Simulation summary

According to PBEsol, a neutral Se monovacancy (V_{Se}) (5-fold site) in Cs1 Sc1 Se5 U1 (space group Cmcm) (calculated in a cell of 32 atoms) has a density of states within about 0.4 eV of the Fermi energy of 0.814 states/eV per atom, a degree of spin polarisation around EF of 94.23 %, a net μ_spin per cell of 8 Bohr magnetons and a maximum spin magnetic moment on a single atom of 1.869 Bohr magnetons.
At the PBEsol level, C4 Ge3 Si3 (space group C2) shows a density of states within about 0.4 eV of the Fermi energy of 0.151 states/eV per atom.
According to HSE06, Y substituting for La in LaTa2N4 (space group Cmcm) (1 in 6) has a density of states within about 0.4 eV of the Fermi energy of 0.134 states/eV per atom.
At the LDA level, a Co dopant on a Cu site (Co_{Cu}) in B1 C1 Cu1 Y1 (space group P4/nmm) (site fraction 1/8) shows a density of states within about 0.4 eV of the Fermi energy of 0.312 states/eV per atom.
According to OFR2, Fe6CoGe (space group P4/mmm) has a density of states within about 0.4 eV of the Fermi energy of 0.708 states/eV per atom, a degree of spin polarisation around EF of -34.77 % and a maximum spin magnetic moment on a single atom of 2.532 Bohr magnetons.
According to PBEsol, an Au dopant on a Co site (Au_{Co}) (site 1 of 2) in Co6 Mg1 Zn6 (space group C2/m) (site fraction 1/12) has a density of states within about 0.4 eV of the Fermi energy of 0.791 states/eV per atom, a degree of spin polarisation around EF of -52.75 %, a net μ_spin per cell of 13.62 Bohr magnetons and a maximum spin magnetic moment on a single atom of 1.452 Bohr magnetons.
According to PBEsol, P substituting for C (site 2 of 8) in Hf3Ta4NbC8 (space group Cm) (1 in 24) has a density of states within about 0.4 eV of the Fermi energy of 0.286 states/eV per atom.
At the LDA level, a neutral In monovacancy (V_{In}) (site 1 of 3) in Ca2 Co1 In8 (space group P4/mmm) (calculated in a cell of 33 atoms) shows a density of states within about 0.4 eV of the Fermi energy of 0.546 states/eV per atom.